Relaxed structures from a DFT study of F on O's site next to interstitial H in HfSiO4 (I41/amd)

They can include metastable forms, forms that only their symmetry keeps from distorting, and reference structures, such as a clean host or a free molecule. Many lattices were held, and may come from another functional. Learned potentials proposed many of the starting structures, and made any amorphous part.

A supercell with the defect (1 F, 1 H, 30 Hf, 119 O and 30 Si atoms, charge -1, net moment 1 μB), relaxed in HSE06:
181
Lattice="9.8718 3.2906 8.9562 3.2906 -9.8718 -8.9562 -3.2906 9.8718 -8.9562" pbc="T T T"
O 0.013 0.424 -16.742
Si 0.004 1.644 -15.667
O 1.217 -1.662 -15.259
O 1.216 1.65 -14.586
Hf 3.294 1.628 -14.182
O 3.291 -0.448 -13.775
O -0.017 3.731 -13.111
Si 3.291 -1.658 -12.694
Hf 0.012 1.658 -12.68
O 2.069 -4.939 -12.254
O 2.089 1.636 -12.281
O 4.509 1.614 -12.293
O 2.077 -1.662 -11.611
O 4.507 -1.665 -11.612
Si 3.292 -4.944 -11.187
Si 3.305 1.623 -11.196
Hf -0.003 4.989 -11.235
O 6.581 0.417 -10.781
O 0.002 0.451 -10.783
O 6.593 2.838 -10.788
O 0.04 2.882 -10.786
O 3.297 -6.159 -10.109
O 3.292 -3.731 -10.105
O 3.293 0.394 -10.132
O 3.341 2.806 -10.106
Hf 3.297 -8.236 -9.692
Hf 3.296 -1.649 -9.703
Si 6.587 1.633 -9.7
Si 0.011 1.669 -9.698
Hf 3.293 4.972 -9.719
F 1.179 5.748 -9.478
O 5.383 -1.651 -9.296
O 1.215 -1.644 -9.29
O -1.121 4.891 -9.315
O 5.42 4.869 -9.304
O 5.371 -4.939 -8.622
O 1.208 1.612 -8.598
O 5.385 1.621 -8.608
O 7.806 1.635 -8.624
H 1.159 3.917 -8.606
O -1.215 8.203 -8.619
Hf 3.29 -4.94 -8.214
Si 6.598 -1.65 -8.214
Hf 3.295 1.667 -8.228
Si 0.059 4.778 -8.163
Si 6.598 4.916 -8.207
O 3.299 -7.015 -7.792
O 3.292 -2.86 -7.799
O 3.295 -0.427 -7.808
O 3.342 3.701 -7.76
O 3.279 6.154 -7.779
O 6.578 -2.866 -7.136
O 6.59 -0.439 -7.129
O 6.606 3.714 -7.109
O 0.063 6.074 -7.128
O 6.577 6.139 -7.13
O -0.318 3.697 -6.945
Hf 6.581 -4.943 -6.718
Si 3.289 -1.638 -6.727
Hf -0.018 1.649 -6.682
Hf 6.579 1.64 -6.713
Si 3.291 4.929 -6.712
Hf 0.007 8.177 -6.736
O 2.071 -4.938 -6.321
O 4.5 -4.94 -6.315
O 4.507 1.639 -6.298
O 8.663 1.641 -6.304
O 2.065 1.666 -6.296
O 2.073 8.224 -6.316
O 4.504 8.226 -6.306
O 2.071 -1.635 -5.651
O 4.5 -1.637 -5.646
O 8.639 -1.649 -5.65
O 2.071 4.898 -5.631
O 8.661 4.939 -5.632
O 4.503 4.951 -5.621
Si 3.284 -4.935 -5.241
Hf 6.572 -1.647 -5.229
Si 9.875 1.648 -5.22
Si 3.286 1.659 -5.228
Hf -0.03 4.914 -5.209
Hf 6.581 4.936 -5.223
Si 3.286 8.222 -5.234
O 6.579 -6.156 -4.826
O 6.572 -3.725 -4.825
O -0.015 0.423 -4.804
O 6.58 0.438 -4.812
O 6.581 2.865 -4.809
O -0.003 7.002 -4.821
O 6.583 7.014 -4.816
O 0.014 2.845 -4.749
O 3.278 -3.711 -4.174
O 9.878 -3.721 -4.145
O 3.282 0.447 -4.146
O 9.852 0.447 -4.125
O 3.296 2.865 -4.137
O 9.882 2.869 -4.145
O 3.285 7.01 -4.149
O 3.289 9.433 -4.147
Si 6.575 -4.942 -3.742
Hf 3.27 -1.618 -3.749
Hf 9.859 -1.64 -3.726
Si -0.004 1.619 -3.701
Si 6.582 1.652 -3.73
Hf 3.286 4.936 -3.734
Si 6.578 8.226 -3.734
O 1.186 -1.611 -3.35
O 5.353 -1.627 -3.326
O 7.781 -1.62 -3.34
O 1.218 4.937 -3.304
O 5.37 4.942 -3.313
O 7.801 4.948 -3.314
O 5.343 -4.938 -2.69
O 7.8 -4.936 -2.684
O 5.367 1.661 -2.652
O 7.797 1.669 -2.652
O 7.796 8.228 -2.657
O 1.215 1.617 -2.628
O 5.373 8.222 -2.649
Hf 9.854 -4.948 -2.217
Si 6.574 -1.602 -2.249
Hf 3.294 1.655 -2.235
Hf 9.872 1.656 -2.236
Si 6.586 4.946 -2.236
Hf 3.297 8.222 -2.242
O 3.145 -2.778 -1.928
O 9.861 -2.86 -1.825
O 3.286 -0.397 -1.823
O 9.861 -0.428 -1.823
O 3.293 3.726 -1.823
O 3.299 6.151 -1.825
O 6.606 -2.777 -1.154
O 6.582 -0.377 -1.18
O 6.584 3.735 -1.152
O 6.588 6.158 -1.152
O 6.597 10.293 -1.167
Si 3.27 -1.636 -0.769
Si 9.866 -1.647 -0.747
Hf 6.582 1.66 -0.744
Si 3.297 4.938 -0.744
Hf 6.627 8.222 -0.736
O 11.119 -4.938 -0.313
O 2.081 1.645 -0.325
O 4.508 1.652 -0.33
O 8.661 1.656 -0.337
O 4.529 8.222 -0.33
O 11.085 -1.653 0.328
O 4.489 -1.606 0.312
O 8.661 -1.636 0.343
O 4.511 4.938 0.337
O 8.658 4.952 0.331
Hf 6.573 -1.652 0.72
Si 9.872 1.647 0.747
Hf 6.585 11.512 0.75
Si 3.296 1.632 0.753
Hf 6.591 4.937 0.757
O 6.587 0.43 1.153
O 6.581 2.859 1.159
O 6.607 7.015 1.175
O 6.605 9.433 1.15
O 3.287 0.415 1.83
O 9.873 0.427 1.822
O 3.296 2.85 1.828
O 9.855 2.852 1.836
Hf 9.863 -1.652 2.231
Si 6.582 1.64 2.236
Si 6.582 8.234 2.251
O 5.361 4.94 2.655
O 7.778 4.887 2.662
O 5.368 1.64 3.312
O 7.791 1.639 3.322
O 7.749 8.301 3.379
Hf 9.864 1.644 3.726
Si 6.569 4.927 3.744
O 9.873 -0.433 4.141
O 6.567 3.713 4.822
Hf 6.578 1.638 5.224
O 8.647 1.629 5.642
O 8.653 4.906 6.329
Si 9.868 1.64 6.714
O 9.877 2.844 7.808
